- orthorhombic In4NSb3 (Pmm2): r²SCAN average volume per atom 29 Å^3/atom
- trigonal ordered PdSe0.75S1.25 (P3m1): HSE06+D3(BJ) formation enthalpy -0.3 eV atom⁻¹
- ScAlPAs (Cm): MVS electron effective mass 1.86 mₑ
- tetragonal ordered CuIn0.5Ga0.5Se2 (I-4): GW (G₀W₀@r2SCAN) calculated energy gap 0.5 eV